Computed values

RbGaCr2O8 (C2/m), P substitutional on Cr by r²SCAN with HSE06 band edges -> unpaired-electron count n_unp at a net charge of 0 1, unpaired-electron count n_unp at a net charge of -1 0.00